(101) surface of α-cristobalite SiO2 bearing 2.4 trimethylsiloxy and 2.4 OH groups per square nanometer, O atom (bonded to O and Si of the surface; accepting an H bond from O) of adsorbed atomic O, 0.61 nm⁻² coverage | r2SCAN on r2SCAN+rVV10 geometries (remark: one of several forms of this termination; at best metastable, as a reacted form is lower; a bond of the surface opens) | net Bader charge of the oxygen atom in the ground state -0.82 e
Ruddlesden–Popper (RP) compound Ba3Sn2O7, SG I4/mmm, σij = 0 | r2SCAN+rVV10 (remark: not checked against measurements) | proportion of the valence band edge derived from oxygen states 0.99 | Sn character of the CBM 0.55 | O character of the CBM 0.42
gas-phase SiFBr fragmenting into SiF and atomic bromine | ωB97M-V//ωB97X-D3(BJ) (remark: not checked against measurements) | BDE(0 K) 3.93 eV
amorphous Si3N4 surface with 4.3 NH2 and 4.3 NH groups per nm², Cl atom (bonded to Al; one of 3 alike) of intact adsorbed AlCl3, 0.86 nm⁻² coverage | r2SCAN ΔSCF on r2SCAN+rVV10 geometries (remark: not checked against measurements; one small patch, and a learned potential made the glass; the surface is metastable, as it has a lower form) | Cl 2p3/2 BE shift (reference: Cl attached to Al in AlCl3 vapor) -3.42 eV | Cl 2p3/2 initial-state shift vs. Al-bound Cl in AlCl3(g) -2.28 eV | screening contribution to the Cl 2p3/2 binding energy shift with respect to Cl bound to Al in gaseous AlCl3 -1.14 eV
antiparallel ZrS2/GaSe heterobilayer with AbbA BaC stacking (ZrS2 on top), stacking listed bottom to top, anions in uppercase, layers strained to a common in-plane lattice constant | r2SCAN+rVV10 (remark: not checked against measurements) | E_VBM relative to the top-surface vacuum level, at k = Γ + 0.17(K − Γ) -6.078 eV | proportion of the valence-band-edge state localised in layer 1 from the bottom 91 % | proportion of the valence-band-edge state localised in layer 2 from the bottom 9 % | CBM energy at the M point referenced to the top-surface vacuum level -5.241 eV | proportion of the conduction-band-edge state localised in layer 1 from the bottom 1 % | proportion of the conduction-band-edge state localised in layer 2 from the bottom 99 %
the hcp Ru(0001) / B20 PdAl(001) junction, listed from the bottom up, matched at 15:4 surface cells, strained by up to 1%, each crystal's close-packed rows turned from the last one's by 7° | PBEsol + Landauer transport (remark: the same calculation in r2SCAN missed its lab check on sharp joins of pure metals; an idealized interface) | resistance-area product 3.79 fΩ m² | mean electron reflectance for upward incidence from the lower Ru 88.8 % | R̄ (incident from the upper PdAl) 53.7 % | area-normalised Landauer conductance, G/A 0.1879 ×10¹⁵ S/m²
O-deficient site (V_O) with 2 F added, close to the a-Al2O3/a-InGaZn4O7 interface, 2.2 Å into the a-InGaZn4O7 from interface 1 | HISS (remark: one site in one model; not checked against measurements) | total detachment energy of 2 F to free atoms at unchanged charge state 0 9.65 eV | total energy gain from adding 2 free F atoms, with the Fermi level at the bottom of the conduction band of amorphous InGaZn4O7 9.65 eV
pair of neutral V and Rb atoms in vacuum, lowest electronic state found, interaction energy divided by the bare nuclear Coulomb repulsion | scalar-relativistic r2SCAN (remark: not checked against measurements) | V(r)/[Z₁Z₂e²/(4πε₀r)] at a separation of 0.25 Å 0.183 | V(r)/[Z₁Z₂e²/(4πε₀r)] at a separation of 0.3 Å 0.145 | V(r)/[Z₁Z₂e²/(4πε₀r)] at a separation of 0.35 Å 0.116 | V(r)/[Z₁Z₂e²/(4πε₀r)] at a separation of 0.4 Å 0.0908 | V(r)/[Z₁Z₂e²/(4πε₀r)] at a separation of 0.45 Å 0.0722 | V(r)/[Z₁Z₂e²/(4πε₀r)] at a separation of 0.5 Å 0.0587
SiH2(NEt2)2 adsorbed on Ru(0001), with a quarter layer of O in hcp hollows (2×2), associative (non-dissociative) adsorption at 0.57 nm⁻² | vdW-DF2 (remark: not checked against measurements; partly dissociated, with a bond stretched by over 18%; at best metastable, as a reacted form is lower in r2SCAN+rVV10; a bond of the surface opens) | adsorption energy, defined as E(adsorbate/surface) − E(surface) − E(free adsorbate) -0.99 eV
clean (0001) surface of cobalt, reaction Hf(NMe2)4 → Hf(NMe2)3* + NMe2* (Hf(NMe2)4 = tetrakis(dimethylamido)hafnium) at a full inhibitor layer of bis(dimethylamino)dimethylsilane (bound by SiMe2(NMe2)2 → SiC6H17N2* + ½ H2; 0.7 per nm²), supercell area of 1.47 nm² | rev-vdW-DF2//r2SCAN+rVV10 (remark: not checked against measurements; the inhibitors move aside, over an unknown barrier) | reaction energy from the separated reactants to the adsorbed products -1.96 eV
a free-standing (001) film of 8 cation layers cut from polar orthorhombic (Pca21) Hf0.5Zr0.5O2, polar axis c, Hf and Zr in alternate planes, with 2 H2O taken up on each face per 26 Å² cell, faces named by its polarization as cut | r2SCAN+rVV10 (remark: not checked against measurements; the film left that phase as it relaxed, and what it became depends on the search) | average cation Bader charge in cation layer 7 (counted from the positive polar surface) 2.67 e | average cation Bader charge in cation layer 8 (counted from the positive polar surface) 2.69 e
pair of neutral Li and Mo atoms in vacuum, lowest electronic state found, unrestricted calculation | scalar-relativistic CCSD(T) (remark: unlike r2SCAN's) | net unpaired electron count at an internuclear distance of 0.5 Å 1 | net unpaired electron count at an internuclear distance of 1.1 Å 1 | net unpaired electron count at an internuclear distance of 1.2 Å 1 | net unpaired electron count at an internuclear distance of 1.3 Å 1 | net unpaired electron count at an internuclear distance of 1.4 Å 1
a-HfO2 with a surface OH coverage of 6.7 per nm², reaction C6H13S* + H* → HexSH at a full inhibitor layer of hexanethiol (bound by HexSH + OH* → C6H13S* + H2O; 4.2 per nm²), supercell area of 1.19 nm² | ωB97M-V//r2SCAN+rVV10 (remark: r2SCAN+rVV10 missed its lab check on layers' densities and losses; one patch of a glass that a learned potential made) | activation barrier 0.57 eV | reaction energy with products adsorbed 0.21 eV | energy of reaction to the separated products 1.46 eV | by-product desorption energy 1.26 eV
α-alumina (space group R-3c), Cu_{i}, charge-state-specific ground-state geometry | DFT (r2SCAN) (remark: not checked against measurements) | relaxation volume of the defect with charge +1, electron chemical potential at the VBM 11.0 Å3 | relaxation volume in charge state +1 with the Fermi level at the conduction band minimum 18.9 Å3 | gradient of formation energy against tensile biaxial strain, (001) plane, charge +1, p-type limit (EF at VBM) -97 meV/% | formation energy strain slope, uniaxial tension ∥ [100], q = +1, EF − E_VBM = 0 -34 meV/%
diamond cubic silicon, Cu_{Si}, q = -1, defect density 1×10²⁰ cm⁻³, without phonon-carrier scattering | r2SCAN + T-matrix and Boltzmann transport (remark: this method missed its lab check on dopants that give free carriers; rough, as its electronic state depends on the k-points; sensitive to a small gap between the defect's levels) | average inverse relaxation time for phonon-defect scattering at 1 THz (mass term only) 0.045 ns⁻¹ | average inverse relaxation time for phonon-defect scattering at 1.5 THz (mass term only) 0.26 ns⁻¹ | average inverse relaxation time for phonon-defect scattering at 2 THz (mass term only) 1.1 ns⁻¹ | average inverse relaxation time for phonon-defect scattering at 3 THz (mass term only) 17 ns⁻¹ | average inverse relaxation time for phonon-defect scattering at 4 THz (mass term only) 63 ns⁻¹ | average inverse relaxation time for phonon-defect scattering at 6 THz (mass term only) 31 ns⁻¹
monoclinic zirconia (space group P2_1/c), Pd_{Zr}, net charge 0 e | DFT (r2SCAN) | Bader charge on a single Zr atom at 3.3 Å from the defect centre 2.66 e | 2-atom average of the Zr net atomic charge (Bader) at 3.4 Å from the defect center 2.66 e | Bader charge on a single O atom at 3.5 Å from the defect centre -1.30 e | Bader charge on a single Zr atom at 3.6 Å from the defect centre 2.67 e | Bader charge on a single Zr atom at 3.7 Å from the defect centre 2.65 e | Bader charge on a single O atom at 3.7 Å from the defect centre -1.30 e
trigonal ditantalum nitride (space group P-31m), migration of the chlorine interstitial, at the rate-limiting saddle point for three-dimensional migration, Cl adjacent to 4 Ta and 3 N, while at equilibrium Cl replaces one N and pushes it off its site | DFT (r2SCAN) | lower vibrational energy ħω of Cl perpendicular to the migration path (host atoms fixed) 54 meV | energy ħω of the higher of the two Cl modes transverse to the diffusion path (frozen lattice) 66 meV
a-In-Ga-O (cation ratio In:Ga = 1:2), O atom (bonded to 2 In and 1 Ga; 3.93 Å from the defect) at an O vacancy holding two H (charge +2; as one H on metal and a hydroxyl; the missing O was bonded to 1 In and 2 Ga; nearest metals Ga at 1.8 Å, In at 2.1 Å, Ga at 2.2 Å, In at 3.3 Å and Ga at 3.6 Å) | LAK on r2SCAN geometries (remark: such values missed their lab check; a learned potential made the glass; the structure isn't a minimum in HSE06) | nuclear quadrupole coupling constant C_Q of ¹⁷O 5.58 MHz
4H-silicon carbide, B_{C}–N_{C} complex, charge-state-specific ground-state geometry | hybrid DFT (HSE06) (remark: not checked against measurements) | formation energy change ΔE_form of the defect in charge state 0 for a -1.5% hydrostatic change in cell volume 46 meV | formation energy change ΔE_form of the defect in charge state 0 for a +1.5% hydrostatic change in cell volume -47 meV | ΔE_form (-2% biaxial strain, (001) plane, q = 0) 120 meV | ΔE_form (+2% biaxial strain, (001) plane, q = 0) -132 meV | ΔE_form (-1% strain, uniaxial stress ∥ [100], q = 0, most stable orientation) 21 meV | ΔE_form (+1% strain, uniaxial stress ∥ [100], q = 0, most stable orientation) -28 meV
a-Ga-Zn-O (cation ratio Ga:Zn = 1:5), Ga atom (bonded to 4 O; 3.23 Å from the defect) at interstitial H (charge -1; as H on metal; nearest metals Zn at 1.7 Å, Zn at 2.0 Å, Zn at 2.2 Å, Zn at 3.0 Å and Ga at 3.2 Å) | DFT (r2SCAN) (remark: not checked against measurements; a learned potential made the glass; usually not the lowest form at this charge; without the cell's charged background, about 0.2 eV higher per unit of positive charge; with the core hole its sign may differ) | initial-state contribution to the Ga 1s binding energy shift from the average over Ga atoms in the defect-free film -0.03 eV | initial-state Ga 1s core-level binding energy shift relative to the same atom in the defect-free structure -0.03 eV
extra Cu atom in porous organosilicate glass (SiCOH) with two methyl groups to three Si, charge state 0, averaged over the lowest-energy site in each cell | PBEsol on r2SCAN geometries (remark: not checked against measurements; the glass is a bond-switching model) | E_sol (ref. bulk Cu) 3.67 eV | insertion energy relative to an isolated Cu atom -0.41 eV
amorphous InGaZnO4 surface at a coverage of 6.9 OH per nm², surface Ga atom (bonded to 3 O, and to C of the adsorbate; 2.2 Å below the adsorbate-free surface's top heavy atom) beside intact adsorbed CO, 0.86 nm⁻² coverage | PBEsol ΔSCF on r2SCAN+rVV10 geometries (remark: its lab check passed, but had no case like this; one small patch, and a learned potential made the glass; the surface is metastable, as it has a lower form; at best metastable, as a reacted form is lower; a bond of the surface opens) | Ga 2p3/2 CLS relative to the substrate component 0.33 eV
first intermediate formed when HF2⁻ cleaves the Si-N bond of Si(NH2)2(OH)-NHSiH3 (a silicon nitride model cluster) in water, 3 further explicit waters, etchant at 1 mol/L, associative path; at this point: adduct | B3LYP-D4/C-PCM | d(Si–N) for the bond to the leaving group 1.737 angstrom | internuclear separation R(Si–F) of the new bond 1.729 angstrom | angle between the newly formed bond and the leaving-group bond 91 degrees
Σ51 (117)[1-10] symmetric tilt grain boundary in fcc Ag | r2SCAN + Landauer transport (remark: this method missed its lab check) | resistance-area product 0.117 fΩ m² | average electron reflection coefficient 9.19 % | area-normalised Landauer conductance, G/A 0.7861 ×10¹⁵ S/m²